First-principles data

We ran r²SCAN+rVV10 on Ni8Ge in I4/mmm and found that its largest atomic moment is 0.62 μB, its magnetisation is 0.50 T, its size of the spin polarisation at Fermi level is 50 % and its lead of parallel spins over the best other order is 26 meV per magnetic atom.

When the (1 0 0) facet of cubic GeTe in Fm$\bar{3}$m is calculated with r²SCAN+rVV10, the ionization potential is 4.40 eV.

We ran Eliashberg theory (on r²SCAN's linear response, with PBEsol's spin-orbit correction) on tetragonal In$_8$AuCa$_2$ in P4/mmm and found that its coherence length without defects in r2SCAN, with any correction for spin-orbit coupling is 391 nm, its product of λ and the phonons' mean square energy in r2SCAN, with any correction for spin-orbit coupling is 67 meV² and its logarithmic mean energy of the phonons that couple in r2SCAN, with any correction for spin-orbit coupling is 7.1 meV.

We ran DFT (r2SCAN) on orthorhombic Sc$_3$Ge$_2$S in Immm and found that its bulk modulus is 86 GPa.